First-principles data

DFT (r2SCAN) gives Y4Pt (I-42d) an average volume per atom of 30.6 Å^3/atom.
r2SCAN+rVV10 predicts that C₇H₁₁LaN₁₀O₆ (#24) has a pressure derivative of the band gap of -42.4 meV/GPa, a theoretical band gap volume deformation potential of 0.75 eV, a theoretical hydrostatic deformation potential of the lowest direct gap (dE/d ln V) of 0.51 eV and a B of 17.7 GPa.
DFT (r2SCAN) predicts that Y₄SiPS₂ (#10) has a C46 of 17.2 GPa.
DFT (r2SCAN) predicts that β-Nb₂N has a Bader volume averaged over Nb sites of 15.3 Å³ and a Bader volume averaged over N sites of 9.8 Å³.
DFT (r2SCAN) gives TbPd₂Sn (#225) an average net Bader charge per Tb atom of 1.60 e, an average net Bader charge per Pd atom of -0.82 e and an average net Bader charge per Sn atom of 0.04 e.
DFT (r2SCAN) predicts that CrMn₄Ru (#5) has a Drude plasma frequency of 2.02 eV, a Fermi-surface rms average of v_F of 1.82 ×10⁵ m/s, a ρ·λ of 24.2 ×10⁻¹⁶ Ω m², a minimum plasma frequency of 1.30 eV, a maximum Drude plasma frequency of 2.30 eV and a resistivity × MFP along the best axis of 18.7 ×10⁻¹⁶ Ω m².
r2SCAN shifted to the HSE06 gap gives NaHfO(PO₄) (#15) a direct absorption onset at α = 1 μm⁻¹ of 6.72 eV, a theoretical E_onset − E_g of 0.34 eV, a direct absorption onset at α = 10 μm⁻¹ of 6.90 eV, an optical absorption coefficient for vertical transitions at a wavelength of 589 nm of 0.00 per μm and an ideal solar cell efficiency η (thickness L = 0.5 μm, direct absorption) of 0.0 %.
hybrid DFT (HSE06) gives Cs6VCl8 (Fm-3m) a theoretical E_g (direct) of 3.24 eV.
DFT (r2SCAN) predicts that ScMgCu2Ga2 (P-3m1) has a principal component of the electric field gradient at the gallium site of 13.2 ×10²¹ V/m², an asymmetry parameter of the electric field gradient at Ga of 0.00, a Ga quadrupolar coupling constant C_Q (absolute value) of 54.4 MHz and a position of the highest-frequency peak in the gallium NQR spectrum of 27.2 MHz.
r2SCAN+rVV10 gives Cs₂OSeCl₄ (#63) a Bader volume averaged over Cs sites of 36.7 Å³, a Bader volume averaged over O sites of 19.4 Å³, a Bader volume averaged over Se sites of 15.5 Å³ and a Bader volume averaged over Cl sites of 32.3 Å³.
r2SCAN+U gives K₄CuSi₂O₇ (#2) a Neel temperature of 1.3 K, a T_MFA of 3.5 K, a Weiss temperature θ_W of -3.5 K, a magnon bandwidth of 1.8 meV, a maximum magnon velocity v_max of 2.0 km/s and a minimum spin-wave velocity of 0.11 km/s.
r2SCAN+rVV10 predicts that C₁₀H₁₂F₆FeN₄O₆S₂ (#2) has a 2p-projected electron count per N site in the occupied bands of 3.6, a VBM-referenced center of mass of the occupied N 2p partial DOS of -5.49 eV, a 1s-projected electron count per H site in the occupied bands of 0.6, a VBM-referenced center of mass of the occupied H 1s partial DOS of -7.05 eV, a 3p-projected electron count per S site in the occupied bands of 1.2 and a VBM-referenced center of mass of the occupied S 3p partial DOS of -7.96 eV.
DFT (r2SCAN) gives La₂Ni₃AuAs₄ (#115) an average net Bader charge per La atom of 1.60 e, an average net Bader charge per Ni atom of -0.09 e, an average net Bader charge per Au atom of -0.55 e and an average net Bader charge per As atom of -0.59 e.
DFT (r2SCAN) predicts that Rb₃Be₂F₈ (#166) has a Re ε_r at 633 nm wavelength of 2.2 and an imaginary dielectric function ε_2(633 nm) of 0.20.
DFT (r2SCAN) gives Ti₄Nb₂C₃Sb₃ (#15) a principal component of the electric field gradient at the niobium site of 3.19 ×10²¹ V/m², an asymmetry parameter of the electric field gradient at Nb of 0.14, a Nb quadrupolar coupling constant C_Q (absolute value) of 24.7 MHz and a position of the highest-frequency peak in the niobium NQR spectrum of 4.11 MHz.
DFT (r2SCAN) gives CaRhIn₂ (#63) a L* value of 76, a CIELAB a* of 3, a CIELAB b* of 4 and a chroma in the CIE L*a*b* colour space of 5.
r2SCAN+U+rVV10 gives NiSO3·6H2O (R3) an average net Bader charge per Ni atom of 1.44 e, an average net Bader charge per H atom of 0.64 e, an average net Bader charge per S atom of 2.60 e and an average net Bader charge per O atom of -1.30 e.
DFT (r2SCAN) predicts that Y₈AsP₃S₄ (#166) has a Re ε_r at 633 nm wavelength of 1.5 and an imaginary dielectric function ε_2(633 nm) of 0.75.
r2SCAN + spin-orbit coupling gives NaCSO₃Cl₃·H₂O (#14) an electronic band gap at the r2SCAN+SOC level of 5.03 eV.
DFT (r2SCAN) gives LiCa₄F₁₀ (#12) a Bader volume averaged over Li sites of 3.1 Å³, a Bader volume averaged over Ca sites of 11.3 Å³ and a Bader volume averaged over F sites of 14.1 Å³.
r2SCAN shifted to the HSE06 gap predicts that Na₂PrHoS₄ (#10) has a refractive index at 589 nm normal to the ab plane of 2.24, a b-axis refractive index at 589 nm of 2.39 and an a-axis refractive index at 589 nm of 2.40.
r2SCAN+rVV10 gives C16H10Br2F4N6O2 (P-1) a shortest H–N bond length of 1.01 Å, a shortest C–H bond length of 1.08 Å, a shortest C–O bond length of 1.24 Å, a shortest C–F bond length of 1.33 Å, a shortest C–N bond length of 1.33 Å and a C–C nearest-neighbor distance of 1.39 Å.
r2SCAN+rVV10 predicts that Mg₃BiSb (#2) has a C45 of 0.2 GPa, a C46 of 0.0 GPa and a C56 of -0.9 GPa.
r2SCAN+rVV10 predicts that La₄P₂SeBr (#10) has a La-5d N(E_F) per eV per La atom of 0.65, a La-4f N(E_F) per eV per La atom of 0.11, a P-3p N(E_F) per eV per P atom of 0.049, a Se-4p N(E_F) per eV per Se atom of 0.062 and a Br-4p N(E_F) per eV per Br atom of 0.041.
hybrid DFT (HSE06) gives Ca₃LaMn₄O₁₂ (#6) a magnitude of the largest Mn magnetic moment within atomic spheres of 2.88 μ_B.
r2SCAN+rVV10 gives YScTe2 (R-3m) an average net Bader charge per Y atom of 1.63 e, an average net Bader charge per Sc atom of 1.50 e and an average net Bader charge per Te atom of -1.56 e.
r2SCAN+rVV10 gives Cu₂SnTe₃ (#9) a shortest Cu–Te bond length of 2.55 Å and a shortest Sn–Te bond length of 2.77 Å.
r2SCAN+U gives CrPaZrO6 (P-31c) a hole eff. mass (ab plane) of 5.2 mₑ and a hole mass parallel to the c-axis of 2.3 mₑ.
DFT (r2SCAN) predicts that HfOsSi (P-62m) has an absorptive part of the interband relative permittivity at 3 eV of 20 and an absorptive part of the interband relative permittivity at 5 eV of 9.9.
DFT (r2SCAN) gives Zr₂CoIrBi₂ (#6) a 6s-projected electron count per Bi site in the occupied bands of 1.6, a VBM-referenced center of mass of the occupied Bi 6s partial DOS of -11.50 eV, a 6p-projected electron count per Bi site in the occupied bands of 3.6 and a VBM-referenced center of mass of the occupied Bi 6p partial DOS of -3.37 eV.
DFT (r2SCAN) gives TiNb4C4 (I4/m) a bulk elastic modulus of 233 GPa.
r2SCAN+rVV10 gives C₂H₇GdO₈S (#2) an average net Bader charge per Gd atom of 2.33 e, an average net Bader charge per H atom of 0.40 e, an average net Bader charge per C atom of 0.80 e, an average net Bader charge per O atom of -1.35 e and an average net Bader charge per S atom of 4.09 e.